DFT results

Crystal & Space group & Case & Theory & Remark & Result \\
\hline
tetragonal CuBS$_2$ & I$\bar{4}$2d, no. 122 & $\mathrm{Sn_{B}}$ defect, on 1 of 8 sublattice sites & Hartree-Fock & doubtful & total spin moment per cell 0.500 Bohr magnetons; highest spin moment of any atom 0.117 Bohr magnetons \\
tetragonal La$_2$Co$_2$GeSi & P4mm, no. 99 & $\mathrm{As_{Ge}}$ defect, on 1 of 4 sublattice sites & PBEsol & - & total spin moment per cell 3.199 Bohr magnetons; highest spin moment of any atom 0.515 Bohr magnetons \\
cubic uranium oxide UO$_2$ & Fm$\bar{3}$m, no. 225 & $\mathrm{Cu_{i}}^{×}$ defect, 24-atom supercell & OFR2 & - & total spin moment per cell 15 Bohr magnetons; highest spin moment of any atom 1.917 Bohr magnetons \\
hexagonal tungsten molybdenum selenide WMoSe$_4$ & P$\bar{6}$m2, no. 187 & $\mathrm{Ga_{W}}$ defect, on 1 of 4 sublattice sites & r²SCAN+rVV10 & doubtful & total spin moment per cell 0.216 Bohr magnetons; highest spin moment of any atom 0.025 Bohr magnetons \\
Mn2Cr3GaS8 & R-3m & neutral Cr-on-S antisite (next to 2 Cr, 1 Ga and 1 Mn), 28-atom cell & PBEsol & - & total spin moment per cell 0.000 Bohr magnetons; highest spin moment of any atom 3.954 Bohr magnetons \\
trigonal rubidium lithium chromium oxide RbLiCrO$_4$ & P31c, no. 159 & $\mathrm{H_{O}}$ defect (5-fold site), on 1 of 24 sublattice sites & r²SCAN+rVV10 & - & total spin moment per cell 1 Bohr magnetons; highest spin moment of any atom 0.780 Bohr magnetons \\
rhombohedral barium osmium fluoride BaOsF$_6$ & R$\bar{3}$m, no. 166 & $\mathrm{K_{Ba}}$ defect, on 1 of 4 sublattice sites & PBEsol & - & total spin moment per cell 9 Bohr magnetons; highest spin moment of any atom 1.259 Bohr magnetons \\
monoclinic lead zirconium titanium oxide Pb$_3$Zr$_2$TiO$_9$ & Cm, no. 8 & $\mathrm{Ag_{Pb}}$ defect (7-fold site), on 1 of 9 sublattice sites & r²SCAN+rVV10 & - & total spin moment per cell 1 Bohr magnetons; highest spin moment of any atom 0.328 Bohr magnetons \\
akimotoite (MgSiO$_3$) & - & $\mathrm{Zr_{Mg}}$ defect, on 1 of 8 sublattice sites & r²SCAN & - & total spin moment per cell 2 Bohr magnetons \\
rhombohedral nickel lead fluoride NiPbF$_6$ & R$\bar{3}$, no. 148 & $\mathrm{Sn_{Pb}}$ defect, on 1 of 4 sublattice sites & r²SCAN & - & total spin moment per cell 8 Bohr magnetons; highest spin moment of any atom 1.753 Bohr magnetons \\
cubic Cs$_2$PoI$_6$ & Fm$\bar{3}$m, no. 225 & $\mathrm{Ta_{Po}}$ defect, on 1 of 4 sublattice sites & PBEsol & doubtful: the moment doesn't fit the electron count, so bands are partly filled on this k-mesh & total spin moment per cell 0.753 Bohr magnetons; highest spin moment of any atom 0.531 Bohr magnetons \\
tetragonal silver aluminum telluride AgAlTe$_2$ & I$\bar{4}$2d, no. 122 & $\mathrm{Pt_{Ag}}$ defect, on 1 of 8 sublattice sites & PBEsol+SOC & doubtful: the moment doesn't fit the electron count, so bands are partly filled on this k-mesh & total spin moment per cell 0.762 Bohr magnetons; highest spin moment of any atom 0.306 Bohr magnetons; highest atom-resolved orbital moment m$_L$ in absolute value 0.213 Bohr magnetons \\
tetragonal rubidium chromium hydride Rb$_2$CrH$_5$ & P4/mmm, no. 123 & $\mathrm{Cd_{Cr}}$ defect, on 1 of 4 sublattice sites & r²SCAN+rVV10 & not the ground state & total spin moment per cell 10 Bohr magnetons; highest spin moment of any atom 2.373 Bohr magnetons \\
tetragonal strontium tin oxide Sr$_2$SnO$_4$ & P4$_2$/ncm, no. 138 & $\mathrm{Au_{Sn}}$ defect, on 1 of 4 sublattice sites & AM05 & doubtful: the moment doesn't fit the electron count, so bands are partly filled on this k-mesh & total spin moment per cell 0.757 Bohr magnetons; highest spin moment of any atom 0.269 Bohr magnetons \\
rhombohedral InAlAsSb & R3m, no. 160 & $\mathrm{Vac_{Al}}^{×}$ defect, 28-atom supercell & PBEsol & doubtful: the moment doesn't fit the electron count, so bands are partly filled on this k-mesh & total spin moment per cell 0.505 Bohr magnetons; highest spin moment of any atom 0.043 Bohr magnetons \\
monoclinic calcium molybdenum oxide CaMoO$_4$ & C2/c, no. 15 & $\mathrm{Sc_{Mo}}$ defect, on 1 of 4 sublattice sites & r²SCAN & - & total spin moment per cell 3 Bohr magnetons; highest spin moment of any atom 0.630 Bohr magnetons \\